{"formula": "interstitial H near the interface of SiO2 on Si(110)", "case": "7.7 Å into the Si from interface 1, bonded to 2 Si at charge +1, bonded to 1 Si at charge -1", "xc": "HISS", "remark": "one site in one model; shallow levels aren't counted", "energetically favored charge state with EF at the VBM of silicon [e]": 1, "stable charge state at the Si CBM [e]": -1}
{"formula": "silicon monovacancy near the interface of Si3N4 with the (001) face of silicon", "case": "3.8 Å into the Si from interface 2, Si coordination 4", "xc": "TASK", "remark": "one site in one model; shallow levels aren't counted; includes a wider rearrangement of the stack", "energetically favored charge state with EF at the VBM of silicon [e]": 0.00, "stable charge state at the Si CBM [e]": -1}
{"formula": "Si DB backed by three Si atoms near the Si(001)/HfSiO4 interface", "case": "d = 0.6 Å into Si, interface 2: lower Si(001)/HfSiO4", "xc": "HISS", "remark": "one site in one model; shallow levels aren't counted", "energetically favored charge state with EF at the VBM of silicon [e]": 1, "stable charge state at the Si CBM [e]": -1}
{"formula": "regular Si-Si bond with added F near the interface of Si4O5N2 on Si(001)", "case": "1.0 Å deep in Si, measured from interface 1", "xc": "TASK", "remark": "one site in one model; shallow levels aren't counted; the defect moves or rebonds away from this site", "energetically favored charge state with EF at the VBM of silicon [e]": 1, "stable charge state at the Si CBM [e]": -1}